## rhombohedral Cd2BiSbO6 (space group R-3, rhombohedral)
MACE-MPA-0 (machine-learned potential) results
GH: 52.02 GPa
Hill Young's modulus EH: 135.8 GPa
elastic stiffness c11: 225.7 GPa
elastic stiffness c12: 108.9 GPa
elastic stiffness c13: 71.75 GPa
elastic stiffness c33: 136.7 GPa

## tetragonal Mn6ZnGeN2 (space group P4/mmm, tetragonal)
MACE-MPA-0 (machine-learned potential) results
GH: 69.43 GPa
Hill Young's modulus EH: 175.9 GPa
elastic stiffness c11: 221.5 GPa
elastic stiffness c12: 70.81 GPa
elastic stiffness c13: 77.36 GPa
elastic stiffness c33: 236.6 GPa

## tetragonal MnPd2Ni (space group P4/mmm, tetragonal)
PET-OMat-S (machine-learned potential) results
remark: not the ground state
GH: 47.84 GPa
Hill Young's modulus EH: 125.3 GPa
elastic stiffness c11: 166.8 GPa
elastic stiffness c12: 48.09 GPa
elastic stiffness c13: 106.4 GPa
elastic stiffness c33: 145.4 GPa

## trigonal Fe2Co3Pt (space group P-3m1, trigonal)
PET-OMat-S (machine-learned potential) results
GH: 68.07 GPa
Hill Young's modulus EH: 181.5 GPa
elastic stiffness c11: 320.1 GPa
elastic stiffness c12: 139.5 GPa
elastic stiffness c13: 89.12 GPa
elastic stiffness c33: 355.6 GPa

## monoclinic Fe3Co2PdNi6 (space group Pm, monoclinic)
PET-OMat-S (machine-learned potential) results
GH: 76.88 GPa
Hill Young's modulus EH: 200.9 GPa
Hill-averaged Poisson ratio: 0.307
longitudinal wave velocity of the polycrystalline aggregate: 5.537 km/s
transverse acoustic velocity vT in polycrystalline form: 2.924 km/s
Debye temperature (elastic): 431.8 K

## hexagonal Zr4InSiC2 (space group P-6m2, hexagonal)
SevenNet-l3i5 (machine-learned potential) results
GH: 61.64 GPa
Hill Young's modulus EH: 160.3 GPa
elastic stiffness c11: 219.6 GPa
elastic stiffness c12: 95.82 GPa
elastic stiffness c13: 92.18 GPa
elastic stiffness c33: 203.7 GPa

## triclinic C13H17F2N5O2Pt (space group P-1, triclinic)
SevenNet-0+D3(BJ) (machine-learned potential) results
remark: doubtful: it relaxed to a cell whose proportions differ from the given one's by over 8%
GH: 4.52 GPa
Hill Young's modulus EH: 12.14 GPa
Hill-averaged Poisson ratio: 0.343

## Ga4Al3Sb2As5 (space group R3m)
PET-OMAD-S (machine-learned potential) results
GH: 32.70 GPa
Hill Young's modulus EH: 82.68 GPa
elastic stiffness c11: 106.8 GPa
elastic stiffness c12: 35.90 GPa
elastic stiffness c13: 30.35 GPa
elastic stiffness c33: 119.5 GPa

## orthorhombic LaGaO3 (space group Imma, orthorhombic)
PET-OMat-S (machine-learned potential) results
GH: 68.00 GPa
Hill Young's modulus EH: 178.4 GPa
Hill-averaged Poisson ratio: 0.312
longitudinal wave velocity of the polycrystalline aggregate: 5.968 km/s
transverse acoustic velocity vT in polycrystalline form: 3.121 km/s
Debye temperature (elastic): 451.4 K

## tetragonal Hf4NbC5 (space group I4/m, tetragonal)
SevenNet-l3i5 (machine-learned potential) results
GH: 172.0 GPa
Hill Young's modulus EH: 420.9 GPa
elastic stiffness c11: 510.6 GPa
elastic stiffness c12: 132.9 GPa
elastic stiffness c13: 116.9 GPa
elastic stiffness c33: 528.5 GPa

## TiPt5P (space group P4/mmm)
PET-OMat-S (machine-learned potential) results
GH: 70.75 GPa
Hill Young's modulus EH: 191.1 GPa
elastic stiffness c11: 294.9 GPa
elastic stiffness c12: 178.0 GPa
elastic stiffness c13: 163.4 GPa
elastic stiffness c33: 318.1 GPa

## monoclinic Cr3Hf2Ta3C8 (space group P2/m, monoclinic)
PET-OMat-S (machine-learned potential) results
GH: 154.9 GPa
Hill Young's modulus EH: 384.4 GPa
Hill-averaged Poisson ratio: 0.240
longitudinal wave velocity of the polycrystalline aggregate: 6.357 km/s
transverse acoustic velocity vT in polycrystalline form: 3.716 km/s
Debye temperature (elastic): 557.5 K

## V6WMo (space group P4/mmm)
SevenNet-l3i5 (machine-learned potential) results
GH: 27.34 GPa
Hill Young's modulus EH: 78.68 GPa
elastic stiffness c11: 249.6 GPa
elastic stiffness c12: 209.1 GPa
elastic stiffness c13: 185.3 GPa
elastic stiffness c33: 276.0 GPa

## tetragonal LaY2Co2B2N3 (space group I4/mmm, tetragonal)
PET-OMat-S (machine-learned potential) results
GH: 88.45 GPa
Hill Young's modulus EH: 225.1 GPa
elastic stiffness c11: 270.3 GPa
elastic stiffness c12: 116.2 GPa
elastic stiffness c13: 109.1 GPa
elastic stiffness c33: 273.9 GPa

## trigonal KZnCoH6 (space group P312, trigonal)
SevenNet-0+D3(BJ) (machine-learned potential) results
remark: doubtful
GH: 19.89 GPa
Hill Young's modulus EH: 51.39 GPa
elastic stiffness c11: 94.58 GPa
elastic stiffness c12: 47.81 GPa
elastic stiffness c13: 14.29 GPa
elastic stiffness c33: 55.23 GPa

## hexagonal Pd5Cu (space group P-6m2, hexagonal)
EAM (force field) results
GH: 46.97 GPa
Hill Young's modulus EH: 129.7 GPa
elastic stiffness c11: 263.2 GPa
elastic stiffness c12: 165.4 GPa
elastic stiffness c13: 124.5 GPa
elastic stiffness c33: 271.3 GPa

## trigonal SrAg2SeTe (space group P3m1, trigonal)
PET-OMAD-S (machine-learned potential) results
GH: 10.11 GPa
Hill Young's modulus EH: 28.34 GPa
elastic stiffness c11: 75.77 GPa
elastic stiffness c12: 38.05 GPa
elastic stiffness c13: 34.29 GPa
elastic stiffness c33: 69.63 GPa

## trigonal Hg6SSeTe4 (space group P3m1, trigonal)
Stillinger-Weber (force field) results
GH: 15.93 GPa
Hill Young's modulus EH: 42.95 GPa
elastic stiffness c11: 69.69 GPa
elastic stiffness c12: 37.90 GPa
elastic stiffness c13: 33.89 GPa
elastic stiffness c33: 73.03 GPa

## tetragonal LaRu2Zn2C (space group P4/mmm, tetragonal)
PET-OMat-S (machine-learned potential) results
GH: 84.24 GPa
Hill Young's modulus EH: 211.2 GPa
elastic stiffness c11: 314.1 GPa
elastic stiffness c12: 94.62 GPa
elastic stiffness c13: 74.52 GPa
elastic stiffness c33: 203.9 GPa

## Ta5V2 (space group R-3m)
PET-OMat-S (machine-learned potential) results
GH: 31.75 GPa
Hill Young's modulus EH: 89.96 GPa
elastic stiffness c11: 223.2 GPa
elastic stiffness c12: 156.1 GPa
elastic stiffness c13: 161.9 GPa
elastic stiffness c33: 214.9 GPa

## cubic Cs2ThI6 (space group Fm-3m, cubic)
r2SCAN meta-GGA results
GH: 4.83 GPa
Hill Young's modulus EH: 12.36 GPa
elastic stiffness c11: 14.07 GPa
elastic stiffness c12: 6.91 GPa
elastic stiffness c44: 5.91 GPa

## tetragonal SrCu4Sb4 (space group I4/m, tetragonal)
PET-OMAD-S (machine-learned potential) results
GH: 19.32 GPa
Hill Young's modulus EH: 52.07 GPa
elastic stiffness c11: 93.36 GPa
elastic stiffness c12: 29.19 GPa
elastic stiffness c13: 42.18 GPa
elastic stiffness c33: 101.4 GPa

## monoclinic Mg2Ge3ZnS6 (space group P2/m, monoclinic)
PET-OMAD-S (machine-learned potential) results
GH: 43.85 GPa
Hill Young's modulus EH: 110.4 GPa
Hill-averaged Poisson ratio: 0.259
longitudinal wave velocity of the polycrystalline aggregate: 5.779 km/s
transverse acoustic velocity vT in polycrystalline form: 3.295 km/s
Debye temperature (elastic): 416.3 K

## monoclinic In3GaP2Sb2 (space group Pm, monoclinic)
MACE-MPA-0 (machine-learned potential) results
GH: 19.49 GPa
Hill Young's modulus EH: 51.35 GPa
Hill-averaged Poisson ratio: 0.317
estimated Vickers hardness (empirical correlation): 2.944 GPa
longitudinal wave velocity of the polycrystalline aggregate: 3.817 km/s
transverse acoustic velocity vT in polycrystalline form: 1.975 km/s

## tetragonal Fe2Co5Ni (space group I4/mmm, tetragonal)
DFT (PBEsol) results
GH: 104.6 GPa
Hill Young's modulus EH: 272.6 GPa
elastic stiffness c11: 397.9 GPa
elastic stiffness c12: 104.7 GPa
elastic stiffness c13: 192.4 GPa
elastic stiffness c33: 299.4 GPa

## cubic SrIn5O8 (space group F-43m, cubic)
MACE-MPA-0 (machine-learned potential) results
GH: 33.02 GPa
Hill Young's modulus EH: 90.21 GPa
elastic stiffness c11: 144.6 GPa
elastic stiffness c12: 96.28 GPa
elastic stiffness c44: 40.72 GPa
Hill-averaged Poisson ratio: 0.366

## Ag7Cu (space group I4/mmm)
r2SCAN meta-GGA results
GH: 30.28 GPa
Hill Young's modulus EH: 83.07 GPa
elastic stiffness c11: 128.5 GPa
elastic stiffness c12: 96.73 GPa
elastic stiffness c13: 96.93 GPa
elastic stiffness c33: 131.6 GPa

## tetragonal Ca5Cd4Al (space group P4/mmm, tetragonal)
PET-OMAD-S (machine-learned potential) results
GH: 19.98 GPa
Hill Young's modulus EH: 50.74 GPa
elastic stiffness c11: 49.27 GPa
elastic stiffness c12: 30.38 GPa
elastic stiffness c13: 30.34 GPa
elastic stiffness c33: 49.83 GPa

## cubic CuH (space group Fm-3m, cubic)
AM05 results
remark: doubtful: the k-mesh, or the interpolation on it, may be too coarse
GH: 54.75 GPa
Hill Young's modulus EH: 147.3 GPa
elastic stiffness c11: 204.6 GPa
elastic stiffness c12: 135.3 GPa
elastic stiffness c44: 74.43 GPa

## orthorhombic Zr2Co2Ag (space group Immm, orthorhombic)
PET-OMat-S (machine-learned potential) results
GH: 26.78 GPa
Hill Young's modulus EH: 75.37 GPa
Hill-averaged Poisson ratio: 0.407
longitudinal wave velocity of the polycrystalline aggregate: 4.575 km/s
transverse acoustic velocity vT in polycrystalline form: 1.811 km/s
Debye temperature (elastic): 239.5 K

## BaMgBi2 (space group I4/mmm)
DFT (PBEsol) results
GH: 24.36 GPa
Hill Young's modulus EH: 58.94 GPa
elastic stiffness c11: 74.58 GPa
elastic stiffness c12: 25.00 GPa
elastic stiffness c13: 19.05 GPa
elastic stiffness c33: 42.60 GPa

## tetragonal HgZn4S3Se2 (space group I-4m2, tetragonal)
PET-MAD-S 1.6 (machine-learned potential) results
GH: 27.01 GPa
Hill Young's modulus EH: 71.30 GPa
elastic stiffness c11: 109.8 GPa
elastic stiffness c12: 31.95 GPa
elastic stiffness c13: 54.91 GPa
elastic stiffness c33: 91.42 GPa